Calculated properties

Q: What does PBEsol give for a S dopant on an As site (next to 3 Al and 1 Ga) in AlGaNAs in Pm (25% S)?
A: The unit-cell parameter a is 5.711 Å, the b is 3.567 Å, the length of lattice vector c is 6.234 Å, the ⟨d⟩ from the doped site to its 4 NNs is 2.420 Å and the volume change per atom is -0.510 %.